Calculations on a Ru atom (bonded to 7 C) of intact adsorbed tricarbonyl(2,3-dimethylbutadiene)ruthenium on clean TiN(100) slab (at a coverage of 0.86/nm²) with r²SCAN on r²SCAN+rVV10 geometries yield a Bader charge of Ru (ground state) of 0.68 e, a Bader charge of Ru (with the core hole, counting its charge) of 0.29 e and an adsorbate's gain of Bader electrons with the core hole (which overstates the charge transfer) of 0.78.
With r²SCAN on r²SCAN+rVV10 geometries, we obtain for a surface Ru atom (bonded to H and 9 Ru, and to S of the adsorbate; 0.1 Å above the adsorbate-free surface's top heavy atom) beside reacted PhSH (split into C6H5S (on Ru) and H (on Ru)) on bare Ru(0001) slab (at a coverage of 0.99/nm²) (remark: other products may be lower) a Bader charge of Ru (ground state) of 0.11 e and a Bader charge of Ru (with the core hole, counting its charge) of -0.19 e.
With DFT-r2SCAN, we obtain for a Ru atom (bonded to 12 Ru at 2.64 to 2.71 Å; 4.2 Å into the electrode from the electrode's outer plane) in a stack of amorphous HfO2 between Ru(0001) electrodes (remark: one small model of the interface; the stack has a lower, rebuilt form) a Bader charge of Ru (ground state) of -0.01 e.
With r²SCAN+rVV10, we obtain for one Ru atom on free-standing pristine monolayer GaS (where it lands) a Bader charge of Ru of 0.32 e, a Hirshfeld moment of Ru of 1.70 μB, a net spin moment of 2 μB and a shortest Ru-S distance of 2.42 Å.
Calculations on Ru migration by the vacancy mechanism in NbN (space group P-6m2) (on N's site, paired with a vacancy of N) with DFT-r2SCAN yield a Bader charge of Ru (in the lowest state) of -1.27 e, a magnetic moment of Ru (in the lowest state) of 0.0 μB, a relaxation volume (in the lowest state) of 14.5 Å³, a shortest Ru-N distance (in the lowest state) of 2.24 Å and a shortest Ru-Nb distance (in the lowest state) of 2.26 Å.
Calculations on a single interstitial Ru atom in a-LaAlO3 (total charge +2, sample mean over the set of cells) with DFT-r2SCAN (remark: a learned potential made the glass) yield a Bader charge of Ru (at the start of migration) of 1.02 e, a net spin moment (at the start of migration) of 2 μB, a distance from Ru to its nearest atom (at the start of migration) of 1.98 Å and a strain energy of the glass (at the start of migration) of 3.62 eV.
Calculations on a surface Ru atom (bonded to 6 Al and 4 Ru, and to N of the adsorbate; 0.3 Å above the adsorbate-free surface's top heavy atom; one of 2 alike) beside intact adsorbed Ti(NMe2)4 on bare RuAl(110) (coverage 1.00 per nm²) with r²SCAN on r²SCAN+rVV10 geometries yield a Bader charge of Ru (ground state) of -1.50 e and a Bader charge of Ru (with the core hole, counting its charge) of -1.37 e.
Calculations on a Ru atom (in C8H10O2Ru; bonded to 6 C, and to Rh of the surface) of the adsorbed product of the step Ru(dmbd)(CO)3 → Ru(dmbd)(CO)2* + CO* (dmbd = 2,3-dimethylbutadiene) on bare Rh(111) (coverage 1.01 per nm²) with r²SCAN on r²SCAN+rVV10 geometries (remark: the product may have lower forms) yield a Bader charge of Ru (ground state) of 0.58 e, a Bader charge of Ru (with the core hole, counting its charge) of 0.21 e and an adsorbate's gain of Bader electrons with the core hole (which overstates the charge transfer) of 1.00.
With DFT-r2SCAN, we obtain for a single interstitial Ru atom in a-Ta4N (starting positions at the largest voids, after relaxation, mean over sites) (remark: a learned potential made the glass) a Bader charge of Ru (at the easiest hop's saddle) of -1.34 e, a Bader volume of Ru (at the easiest hop's saddle) of 20.0 Å³, a magnetic moment of Ru (at the easiest hop's saddle) of 0.0 μB and a distance from Ru to its nearest atom (at the easiest hop's saddle) of 2.37 Å.
With DFT-r2SCAN, we obtain for vacancy-mediated migration of Ru in Ti2AlN (space group No. 194) (replacing aluminum, with an aluminum-site vacancy as its partner) a Bader charge of Ru (in the lowest state) of -2.33 e, a magnetic moment of Ru (in the lowest state) of 0.02 μB, a relaxation volume (in the lowest state) of -3.1 Å³, a shortest Ru-Ti distance (in the lowest state) of 2.75 Å and a shortest Ru-Al distance (in the lowest state) of 2.83 Å.
Calculations on one Ru atom on free-standing monolayer h-BN with a six-atom hole (one ring) whose 6 rim atoms each carry one H (where it lands) with r²SCAN+rVV10 (remark: the atom pulls one of the sheet's from its place) yield a Bader charge of Ru of 0.16 e, a Hirshfeld moment of Ru of 0.00 μB, a net spin moment of 0 μB, a shortest Ru-H distance of 1.57 Å, a shortest Ru-B distance of 2.03 Å and a shortest Ru-N distance of 2.15 Å.
With DFT-r2SCAN, we obtain for a single interstitial Ru atom in a-TaC (starting positions at the largest voids, after relaxation, mean over sites) (remark: a learned potential made the glass) a Bader charge of Ru (at rest) of -0.07 e, a Bader volume of Ru (at rest) of 16.0 Å³, a magnetic moment of Ru (at rest) of 0.0 μB and a distance from Ru to its nearest atom (at rest) of 2.08 Å.
With DFT-r2SCAN, we obtain for interstitial Ru in ZrN (space group Fm-3m) a Bader charge of Ru of -0.14 e, a magnetic moment of Ru of 0.0 μB, a relaxation volume of 23.1 Å³, a shortest Ru-N distance of 2.05 Å and a shortest Ru-Zr distance of 2.18 Å.
With r²SCAN+rVV10, we obtain for one Ru atom on free-standing monolayer 1H-WSe2 with two neighbouring Se vacancies in the upper face (where it lands from above) a Bader charge of Ru of -0.06 e, a Hirshfeld moment of Ru of 1.76 μB, a net spin moment of 2 μB, a shortest Ru-W distance of 2.49 Å and a shortest Ru-Se distance of 2.77 Å.
Calculations on an additional Ru atom in carbon-doped oxide (SiCOH) with one methyl per Si atom (charge -1 e, most stable site in each amorphous cell, cell-averaged) with DFT-r2SCAN (remark: the glass is a bond-switching model) yield a Bader charge of Ru of -0.06 e and a net spin moment of 1 μB.
Calculations on a Ru-on-Ni substitution (Ru_{Ni}) in NiSi (space group No. 62) with DFT-r2SCAN yield a Bader charge of Ru of -1.08 e, a magnetic moment of Ru of 0.0 μB, a relaxation volume of 4.8 Å³, a shortest Ru-Si distance of 2.31 Å and a shortest Ru-Ni distance of 2.68 Å.
With r²SCAN+rVV10, we obtain for Ru adatom on a free-standing InSe monolayer containing a single top-layer Se vacancy (relaxed adsorption configuration, approached from below) a Bader charge of Ru of 0.45 e, a Hirshfeld moment of Ru of 2.52 μB, a net spin moment of 4 μB and a shortest Ru-Se distance of 2.57 Å.
With r²SCAN+rVV10, we obtain for one Ru atom on substrate-free monolayer 1H-WS2 with a W-centred vacancy complex that includes all six S neighbours, three from each face (at its adsorption site) a Bader charge of Ru of -0.20 e, a Hirshfeld moment of Ru of 1.88 μB, a net spin moment of 2 μB and a shortest Ru-W distance of 2.91 Å.
With DFT-r2SCAN, we obtain for vacancy-mediated migration of Ru in NbC (space group No. 225) (replacing niobium, with a niobium-site vacancy as its partner) a Bader charge of Ru (in the lowest state) of 0.70 e, a magnetic moment of Ru (in the lowest state) of 0.0 μB, a relaxation volume (in the lowest state) of -5.1 Å³ and a shortest Ru-C distance (in the lowest state) of 2.18 Å.
With r²SCAN+rVV10, we obtain for one Ru atom on free-standing monolayer 1H-MoS2 with two S vacancies, one in each face and as close as they can be (where it lands) a Bader charge of Ru of 0.12 e, a Hirshfeld moment of Ru of 1.86 μB, a net spin moment of 2 μB and a shortest Ru-Mo distance of 2.58 Å.
With DFT-r2SCAN, we obtain for an extra Ru atom in organosilicate glass (SiCOH) with two methyl groups to three Si (charge -1, mean over cells' lowest sites) (remark: the glass is a bond-switching model) a Bader charge of Ru of -0.03 e and a net spin moment of 1 μB.
Calculations on Ru on Mo's site in Mo (space group Im-3m) with DFT-r2SCAN yield a Bader charge of Ru of -0.86 e, a magnetic moment of Ru of 0.0 μB, a relaxation volume of -1.9 Å³ and a shortest Ru-Mo distance of 2.74 Å.
With DFT-r2SCAN, we obtain for Ru at an interstitial site (Ru_{i}) in MoP (space group No. 187) a Bader charge of Ru of -0.72 e, a magnetic moment of Ru of 0.0 μB, a relaxation volume of 21.1 Å³, a shortest Ru-P distance of 2.13 Å and a shortest Ru-Mo distance of 2.61 Å.
Calculations on an extra Ru atom in borophosphosilicate glass with three B and two P to 14 Si (charge +1, mean over cells' lowest sites) with DFT-r2SCAN (remark: the glass is a bond-switching model) yield a Bader charge of Ru of 0.81 e and a net spin moment of 3 μB.
With DFT-r2SCAN, we obtain for Ru on B's site in ZrB2 (space group P6/mmm) a Bader charge of Ru of -1.27 e, a magnetic moment of Ru of 0.0 μB, a relaxation volume of 16.1 Å³, a shortest Ru-B distance of 2.02 Å and a shortest Ru-Zr distance of 2.63 Å.
With r²SCAN on r²SCAN+rVV10 geometries, we obtain for a Ru atom (bonded to H and 10 C) of intact adsorbed Ru(EtCp)2 on (111) surface of iridium with 25% of its fcc hollows occupied by oxygen in a 2×2 superstructure (at a coverage of 0.98/nm²) (remark: partly dissociated, with a bond stretched by over 18%) a Bader charge of Ru (ground state) of 0.65 e, a Bader charge of Ru (with the core hole, counting its charge) of 0.36 e and an adsorbate's gain of Bader electrons with the core hole (which overstates the charge transfer) of 0.68.
With DFT-r2SCAN, we obtain for an extra Ru atom in amorphous Cu50Ta50 (relaxed from the largest voids, mean over sites) (remark: a learned potential made the glass) a Bader charge of Ru (at the easiest hop's saddle) of -1.00 e, a Bader volume of Ru (at the easiest hop's saddle) of 17.9 Å³, a magnetic moment of Ru (at the easiest hop's saddle) of 0.0 μB and a distance from Ru to its nearest atom (at the easiest hop's saddle) of 2.38 Å.
With DFT-r2SCAN, we obtain for an extra Ru atom in amorphous Y2Si2O7 (charge +2, mean over cells) (remark: a learned potential made the glass) a Bader charge of Ru (at the start of migration) of 1.11 e, a net spin moment (at the start of migration) of 2 μB, a distance from Ru to its nearest atom (at the start of migration) of 1.98 Å and a strain energy of the glass (at the start of migration) of 3.55 eV.
Calculations on Ru single atom on a free-standing 1H-MoTe2 monolayer with a single O-for-Te substitution in the top Te layer (relaxed adsorption configuration, approached from below) with r²SCAN+rVV10 yield a Bader charge of Ru of -0.10 e, a Hirshfeld moment of Ru of 1.29 μB, a net spin moment of 2 μB, a shortest Ru-Te distance of 2.49 Å and a shortest Ru-Mo distance of 2.82 Å.
With DFT-r2SCAN, we obtain for Ru substituting for Ta in amorphous Ir45Ta55 (mean value over the sites sampled) (remark: a learned potential made the glass) a Bader charge of Ru of -0.71 e, a Bader volume of Ru of 16.4 Å³, a magnetic moment of Ru of 0.0 μB and a distance from Ru to its nearest atom of 2.58 Å.
With DFT-r2SCAN, we obtain for Ru substituting for Mo in amorphous MoN (mean value over the sites sampled) (remark: a learned potential made the glass) a Bader charge of Ru of 0.60 e, a Bader volume of Ru of 13.5 Å³, a magnetic moment of Ru of 0.0 μB and a distance from Ru to its nearest atom of 2.05 Å.
Calculations on Ru substituting for Ti in amorphous Ti47N33O20 (mean value over the sites sampled) with DFT-r2SCAN (remark: a learned potential made the glass) yield a Bader charge of Ru of 0.26 e, a Bader volume of Ru of 15.1 Å³, a magnetic moment of Ru of 0.0 μB and a distance from Ru to its nearest atom of 2.05 Å.